Simulation summary

- Ga7AlP8 (P-4m2), -2.4% biaxial strain in the (001) plane: PBEsol direction-averaged hole mass mh (harmonic mean) 0.230 m_0, strain-induced change in total energy 10.63 meV per atom, ⟨σ∥⟩ (tension positive) -3.623 GPa
- In2AlSb2As (P3m1), (0001) biaxial strain, ε = +2.4%: r²SCAN (remark: without LO-TO splitting) top zone-centre optical mode 343 cm^-1
- ZrSn2SiO8 (P3m1): PW91 electron band mass 0.69 m_0
- tetragonal Ru2Ge3, (001) biaxial strain, ε = -0.75%: HSE06@PBE computed bandgap energy 0.89 eV; vs experiment: unstrained Ru2Ge3 (high-temperature, P-4c2): band gap = 0.34 eV (thermal gap)
- ordered Ga1.5Al0.5O3 (R3), +0.75% strain applied along the [0001] axis: PET-OMat-S (machine-learned potential) strain-induced change in total energy 0.538 meV per atom, uniaxial stress (tension positive) 2.292 GPa
- Mo2Ni6Ge3 (Pmmn): PBE largest atomic spin magnetic moment 0.000 μ_B
- CeLaFe2Ge2 (P4mm), at the lattice parameters of CeLaFe2Si2: PBEsol computed bandgap energy 0.00 eV
- Sc3Ge2Cl (P-3m1): rSCAN density of states within about 0.2 eV of the Fermi energy 0.232 states/eV per atom
- HfZr3Se8 (Cmmm): PBEsol density 6.554 g/cc, average nearest-neighbor distance ⟨dNN⟩ 2.803 Å, a 9.185 Å, b-axis length 13.04 Å, cell length c 4.587 Å, mean distance between the selenium site and the 4 closest atoms 2.815 Å
- Al3RhN (Pm-3m): LDA ν (Hill average) 0.362, longitudinal sound speed in the polycrystalline material 6.872 km/s, S-wave velocity of the polycrystalline material 3.194 km/s, Debye temperature from elastic constants 470.1 K
- ordered Sc0.5In0.5N (P3m1): PBE density 5.150 g/cc, average nearest-neighbor distance ⟨dNN⟩ 2.128 Å, a 3.576 Å, cell length c 10.93 Å, mean distance between the indium site and the 4 closest atoms 2.180 Å
- InGa2Al2As5 (Imm2): PBE+D3 computed bandgap energy 0.41 eV